DFT results

CaF2 (space group Fm-3m), Mg on Ca's site by DD-RSH-CAM (remark: this charge state isn't settled) => shortest Mg–F separation, defect charge -2 2.01 Å, Mg off-site displacement, q = -2 0.61 Å